Formula, Space group, Case, Method, Remark, Result
α-alumina, "R-3c, #167", "point defect Ru_Al, charge -1, no free-carrier scattering, 1e20 defects/cm³", r²SCAN + T-matrix and Boltzmann transport, this method missed its lab check on dopants that give free carriers; the defect's scattering is probably a little low, mean phonon-defect scattering rate at 2 THz (force-constant perturbation only) 0.43 ns⁻¹; mean phonon-defect scattering rate at 3 THz (force-constant perturbation only) 2.3 ns⁻¹; mean phonon-defect scattering rate at 4 THz (force-constant perturbation only) 8.1 ns⁻¹; mean phonon-defect scattering rate at 6 THz (force-constant perturbation only) 47 ns⁻¹; mean phonon-defect scattering rate at 8 THz (force-constant perturbation only) 74 ns⁻¹; mean phonon-defect scattering rate at 12 THz (force-constant perturbation only) 130 ns⁻¹
aqueous cleavage of the Ti-N bond of Ti(OOH)(OH)2-NHTi(OH)3 (a cluster model of titanium nitride in peroxide) by H3PO4, -, "3 further explicit waters, etchant at 1 mol/L, a path on which the metal first binds the new group", PBE0-D3(BJ)/SMD//B3LYP-D4, "this method missed its lab check; the metal has fewer neighbors than in many solids, so may react far more easily than its film; the metal may hold too few waters; ωB97M-V's barriers on metals are below measured ones; forms with a further bridge, which can be much lower, were left out", activation free energy at 25 °C (largest rise from the reactants or any earlier minimum) 41.8 kJ mol⁻¹; log10(k_Eyring/s⁻¹) per bond at 25 °C with 1 mol/L etchant 5.5
clean tungsten (110) surface, -, "reaction [C4H10O3P]H* + Hf(MeCp)2Me(OMe) → [C4H10O3P]Hf(MeCp)2(OMe)* + CH4 (Hf(MeCp)2Me(OMe) = methoxo(methyl)bis(methylcyclopentadienyl)hafnium) at a full inhibitor layer of butylphosphonic acid (bound by BuPO3H2 → PC4H10O3* + ½ H2; 5.4 per nm²), less one molecule per cell,, 1.48 nm² cell, gas at 10 Pa", transition-state theory on optB88-vdW//r²SCAN+rVV10, not checked against measurements; the reference layer relaxed to a lower form; with estimated vibrations, k_B T² d ln k/dT for the reaction from the adsorbed state at 250 °C 1.32 eV; log10(k/s⁻¹) from the adsorbed state at 250 °C -3.0; log10 of the reaction probability per surface collision at 250 °C -14.5
short-circuited W(110)/Pca2_1-ZrO2(001)/W(110) heterostructure, -, "8 cation planes thick, bcc W strained to fit the film, abrupt single-domain model, polarization counted from cubic fluorite", PBEsol on r²SCAN+rVV10 geometries, not checked against measurements, electric field across the film thickness (negative when opposing the polarisation) 0.6 MV/cm